Calculated properties

formula  space group  case  theory  remark  result
shorted FeCAP made of (001)-oriented Pca21 HfO2 and W(110) electrodes  -  8 cation planes thick, bcc W strained to fit the film, abrupt single-domain model, polarization counted from cubic fluorite, with 1/2 N added for each outermost cation at its top interface, at the bottom electrode  TASK on r2SCAN+rVV10 geometries  the same calculation in r2SCAN+rVV10 missed its lab check; includes any change in the interface's bonding  ferroelectric modulation of the electron barrier height (polarisation away from minus towards the electrode) -0.60 eV
clean InP(110) surface  -  etch step *InBr + Br2(g) → *InBr-Br + Br (on 1 P), where Br is shared with In (Br2 splitting its Br-Br bond; once the site has reacted with 1 Br2), periodic surface cell, 1.47 nm² in area  RPBE//r2SCAN+rVV10  not checked against measurements; a higher saddle may lie on the way; a lower path may exist; the saddle covers only a later part of the step; the saddle covers only part of the step  backward reaction barrier 0.15 eV
NH2NH on PF3/Rh(111) at a precoverage of 3.0 PF3/nm²  -  slab area 1.01 × 10⁻¹⁴ cm² per cell  rev-vdW-DF2  -  net adsorbate charge (Bader partitioning of the electron density) -0.08 e; ΔWF on adsorption -0.64 eV; highest adsorbate normal-mode frequency (harmonic approximation) 3368 1/cm
intermediate IM2 in the Si-O bond-breaking reaction of HF2⁻(aq) with the SiO2 model cluster Si(OH)3-OSi(OSiH3)3  -  3 further explicit waters, etchant at 1 mol/L, associative path; at this point: adduct  ωB97M-V/SMD//B3LYP-D4  -  WBI of the Si–O bond to the leaving group 0.31; q_IAO(central Si) 1.92 e; charge of the departing O atom in the intrinsic atomic orbital basis -0.88 e; new-bond Si–F Wiberg index 0.52
AlOF (amorphous)  -  ligand transfer F* + Ga(CH3)3 → CH3* + GaF(CH3)2, which hands CH3 to a top Al atom (originally bonded to 4 F and 2 O), periodic surface cell, 1.39 nm² in area  transition-state theory on ωB97M-V//r2SCAN+rVV10  r2SCAN+rVV10 missed its lab check on barriers; a higher saddle may lie on the way; a lower path may exist; one site of one small amorphous model; the barrier may be largely the molecule's release from another site; the products lie above the transition state; the starting site has a lower form  log10 k_ads→TS (s⁻¹) at 150 °C, adsorbed state as reactant 1.3; log10 k_ads→TS (s⁻¹) at 250 °C, adsorbed state as reactant 3.3; log10 k_ads→TS (s⁻¹) at 350 °C, adsorbed state as reactant 4.7
MgO  -  Cd atom occupying a Mg lattice site (Cd_Mg), M_tot = 1 μ_B at q = +1, M_tot = 0 μ_B at q = 0  DD-r2SCAN  such values missed their lab check  PL band width W(0 K) for electron capture by the +1 state 0.67 eV
monoclinic Ga2O3  -  Nb atom occupying a Ga lattice site (Nb_Ga), charge +1, spin 1/2, on the Ga site with 6 O at a mean 2.00 Å, about Cs symmetry, nucleus: Ga with 4 O at 1.82 to 1.88 Å, 3.49 Å from the atom with the most spin, mean of 2 alike  DD-PBE0 on HSE06 geometries  rough, as it's sensitive to the k-mesh; the isotropic part lacks core polarization  A_iso(⁶⁹Ga) 13.2 MHz; axial hyperfine coupling constant b of ⁶⁹Ga (with A∥ = a + 2b) 0.71 MHz
CH3CH(CH2)CH3 elimination from surface-bound Al(CH3CH(CH2)CH3)3F, giving adsorbed Al(CH3CH(CH2)CH3)2F and adsorbed CH3CH(CH2)CH3, on Al-terminated D023 ZrAl3(110)  -  -  rev-vdW-DF2  this method missed its lab check  activation energy from the adsorbed reactant 0.64 eV
monoclinic ZrO2  P21/c  Al–Cl complex (Al_Zr–Cl_O), charge -1, spin 1/2, on the O site with 3 Zr at a mean 2.09 Å, about C1 symmetry, nucleus: Zr with 7 O at 2.05 to 2.30 Å, 3.29 Å from the atom with the most spin  r2SCAN on HSE06 geometries  hardly checked against measurements for such a metal; much of the isotropic part may be the PAW potential's error; the isotropic part is numerically unsure by about 3 MHz; the orbital term is left out, and may be large; the isotropic part lacks core polarization; in a test radical the isotropic part was over 25% off the all-electron value  isotropic component of the ⁹¹Zr hyperfine tensor 9.18 MHz
ScAl3  Pm-3m  L1₂ structure, superimposed hydrostatic tension of 2 GPa, [111] tension, other stresses relaxed, stress and strain relative to the dilated cell  r2SCAN  -  strain perpendicular to both the pulling direction and [1-10] at 1% axial extension -0.1 %; strain perpendicular to both the pulling direction and [1-10] at 2.5% axial extension -0.3 %; strain perpendicular to both the pulling direction and [1-10] at 5% axial extension -0.6 %; strain perpendicular to both the pulling direction and [1-10] at 7.5% axial extension -0.9 %; strain perpendicular to both the pulling direction and [1-10] at 10% axial extension -1.1 %; strain perpendicular to both the pulling direction and [1-10] at 12.5% axial extension -1.2 %
rutile SnO2  P42/mnm  Al on Sn's site next to In on Sn's site, charge -1, spin 1/2, about Cs symmetry, nucleus: Sn with 6 O at 2.05 to 2.07 Å, 4.83 Å from the atom with the most spin  PBEsol on HSE06 geometries  -  integrated spin magnetization in the atom's Voronoi volume -0.001 electrons
4H-SiC  -  vanadium atom occupying a Si lattice site paired with interstitial H, Si(k) site, total magnetization 1 μ_B (q = +1) and 2 μ_B (q = 0)  r2SCAN + one-dimensional multiphonon theory with HSE06 coupling  such values missed their lab check badly, and real capture can be far faster  hole-capture cross section of the 0 charge state at 300 K, direct multiphonon process 4.1e-19 cm²
V_O–H complex near the a-HfO2/a-Al2O3 interface  -  distance from interface 1 into the amorphous Al2O3: 0.1 Å  TASK  one site in one model; the passivant doesn't stay bonded at the defect; its depth differs with its charge; the same calculation in HSE06 missed its lab check  +3/+1 trap level above the valence band edge of amorphous HfO2 2.82 eV
cubic BAs  F-43m  Sb atom occupying a B lattice site (Sb_B), M_tot = 1 μ_B at q = +1, M_tot = 0 μ_B at q = 0  DD-r2SCAN  such values missed their lab check  emission FWHM at 0 K for hole capture in charge state 0 0.14 eV
GaP  -  N–H complex (N_P–H_i), charge +1, atom: P with 4 Ga at 2.29 to 2.40 Å, 3.4 Å from the defect  HSE06 ΔSCF on r2SCAN geometries  such values missed their lab check, which had only other elements; one k-point can split like atoms by about 0.3 eV  change in phosphorus 2p binding energy from its perfect-crystal value 0.51 eV
the reaction SiH4* → SiH3* + H* on Si-terminated tetragonal MoSi2(112) precovered with 1.8 C6H6 per nm²  -  1.65 nm² cell  harmonic transition-state theory on optB88-vdW//rev-vdW-DF2  the same calculation in rev-vdW-DF2 missed its lab check on clean surfaces' barriers  log10 of the forward rate constant in s⁻¹ at 200 °C 6.3; log10 of the forward rate constant in s⁻¹ at 300 °C 7.1; log10 of the forward rate constant in s⁻¹ at 400 °C 7.7; log₁₀ of the reaction probability per gas-surface collision at 300 °C, without blocking by the layer -3.5
hexagonal La2O3  P-3m1  Hf–O complex (Hf_La–O_i), charge +2, spin 1/2, about C1 symmetry, nucleus: O with 1 O at 1.44 Å, 1 Hf at 2.27 Å and 3 La at 2.46 to 3.14 Å, part of the defect, 4.08 Å from the atom with the most spin  HSE06  -  smallest-magnitude principal value of the ¹⁷O hyperfine tensor 0.26 MHz; ¹⁷O A-tensor eigenvalue of intermediate magnitude 0.63 MHz; ¹⁷O HFC principal value Aii (greatest in magnitude) -1.47 MHz; core contribution to the ¹⁷O Fermi contact term 0.50 MHz
Zr  P63/mmc  Ir interstitial migration  RPBE on r2SCAN geometries  not checked against measurements; a lower path may be missing; activation energies built on it missed their lab check  barrier to long-range 3D migration 0.32 eV
amorphous indium zinc oxide with an atomic In:Zn ratio of 1:1  -  O atom (bonded to 3 In; to 4 In without the defect; 3.91 Å from the defect) at an O vacancy holding two H (charge +2; as one H on metal and a hydroxyl; the missing O was bonded to 2 In and 2 Zn; nearest metals Zn at 1.9 Å, In at 2.1 Å, Zn at 2.6 Å, In at 3.0 Å and In at 3.6 Å)  LAK on r2SCAN geometries  such values missed their lab check; a learned potential made the glass  ¹⁷O quadrupolar coupling constant C_Q 4.11 MHz
one Pb atom on a free-standing h-BN sheet, one layer thick, with a 21.8° grain boundary built from 5-7 dislocation cores with N-N bonds  -  -  RPBE on r2SCAN+rVV10 geometries  not checked against measurements  out-of-plane diffusion barrier across the sheet from the top side, from the landing site 5.05 eV; permeation barrier through the sheet from the lower side, relative to the adsorption site where the atom lands 5.07 eV
β-Si3N4(0001) (NH2: 6.0/nm², NH: 6.0/nm²)  -  reaction N-H* + Ti(C5Me5)(OMe)3 → N-Ti(C5Me5)(OMe)2* + MeOH (first ligand exchange), simulation box cross-sectional area: 1.50 nm2  r2SCAN+rVV10  -  zero-point vibrational energy (ZPVE) correction to the barrier from the adsorbed state -0.09 eV; ZPE(TS) − ZPE(separated reactants) -0.08 eV; zero-point energy correction to the adsorption energy before reaction 0.01 eV; ΔZPVE from isolated reactants to isolated products -0.05 eV
bilayer of MoSiGeN4 (N-Si-N-Mo-N-Ge-N from the bottom) on MoSi2N4 in AbBcBbA BaAcAaB stacking  -  stacking notation starts at the bottom, capitals mark anions, common in-plane lattice imposed on the layers  LDA  not checked against measurements  vertical separation between the closest atomic planes of neighboring layers 2.832 angstrom; electrostatic potential of the top vacuum region relative to the bottom one -568.1 mV; interlayer shear phonon frequency with the layers treated as rigid 25.3 1/cm; interlayer breathing mode frequency in the rigid-layer approximation 30.7 1/cm
Ge(100)-(2×1), with one H on each dimer atom  -  band of the rock of CH2 bonded to C and N (mixed with the rock of CH3 bonded to C; one mode per cell) at the reacting site after the step Ge-H* + Hf(NEtMe)4 → Ge-NEtMe* + HfH(NEtMe)3, 1.3 nm² cell  rev-vdW-DF2  not checked against measurements; the product may have lower forms  surface-normal component of the infrared intensity per cell 1.2 km/mol
Ir(111)-supported Nb4 cluster  -  most stable 3D or vertical isomer  r2SCAN+rVV10  -  d_min(Nb-Nb) in the cluster 2.54 angstrom; shortest bond length to surface Ir 2.53 angstrom; Bader net charge on the supported cluster (positive = electron-deficient) 2.65 e; Hirshfeld-partitioned net spin moment on the supported cluster 1.3 μB; adhesion energy from a single-point free-cluster reference at the supported geometry (positive if bound) 15.20 eV
antipolar orthorhombic (Pbca) Hf0.5Zr0.5O2 with Y on 12.5% of the cation sites and compensating vacancies on 3.12% of the O sites  -  clamped to the polar phase's (001) plane at -2% biaxial strain, in its own lowest orientation, one quasi-random Hf14Zr14Y4O62 cell  PBEsol  not checked against measurements  smallest pseudocubic lattice constant 4.971 angstrom; intermediate pseudocubic lattice constant 5.141 angstrom; maximum pseudocubic lattice parameter 5.278 angstrom
Ag  Fm-3m  free-standing 0.71 nm thick (111) film, 3 atomic layers, with 6.9 O atoms/nm² adsorbed in an ordered layer on the top face, 300 K, current along [10-1]  PBEsol on rescaled r2SCAN geometries  not checked against measurements  conductance per unit width in the ballistic limit 4.77 G₀/nm; ballistic conductance normalised to cross-sectional area 0.527 ×10¹⁵ S/m²; per-area ballistic conductance ratio (G/A)/(G/A)_bulk 0.569; (σ/τ)/(σ/τ)_bulk at equal constant τ 0.299; majority-spin fraction of the ballistic conductance 54 %; ballistic conductance normalized to the clean-film value in the same crystallographic direction 0.533
elementary step HfH(NH2)F* → HfH(NH2)* + F* at the Hf/N-terminated (100) surface of HfN  -  -  r2SCAN+rVV10//rev-vdW-DF2  the same calculation in rev-vdW-DF2 missed its lab check  activation energy from the adsorbed reactant 1.11 eV
gas-phase ionizing electron–VCl3(NiPr2) collision yielding Cl + VCl2(NiPr2)⁺ + 2e with the ion in a rearranged structure  -  -  ωB97M-V//ωB97X-D3(BJ)  not checked against measurements; a ground state's spin is unsure  thermochemical threshold Eth(0 K) 10.98 eV
interstitial O near the interface of amorphous HfO2 on amorphous InGaZnO4  -  1.1 Å into the amorphous HfO2 from interface 2, bonded to 1 Hf + 1 O + 1 Zn at charge +2, bonded to 3 Hf at charge -2, Fermi level at the VBM of amorphous InGaZnO4, against O2 molecules  HSE06  one site in one model; its depth differs with its charge; not checked against measurements  formation energy (q = +2) -1.36 eV; formation energy (q = +1) 0.23 eV
an In dangling bond (backed by two P and one O) with Si in place of the In near the interface of Al2O3 on In-terminated InP(001)  -  0.3 Å into the InP from interface 2, the lower cation-terminated (001) face of InP against Al2O3  HSE06  one site in one model; the defect moves or rebonds away from this site; this method missed its lab check  ε(+2/+1) − E_VBM, InP 1.06 eV
the gas-phase dissociation LaCl2(NiPr2) → LaCl2 + NiPr2  -  -  ωB97M-V//ωB97X-D3(BJ)  not checked against measurements  0 K bond dissociation energy 3.88 eV
reaction Ru(C2H5)Cp(CO)2(g) + 5/2 HCHO(g) → Ru(s) + 7/2 C2H2(g) + 9/2 CO(g) + 4 H2(g)  -  -  optB88-vdW//rev-vdW-DF2  this method missed its lab check, putting depositions too far uphill  reaction energy (electronic) 10.74 eV; Gibbs reaction energy at 200 °C, all gases at 1 bar each 3.78 eV; Gibbs reaction energy at 300 °C, all gases at 1 bar each 2.57 eV; Gibbs reaction energy at 400 °C, all gases at 1 bar each 1.36 eV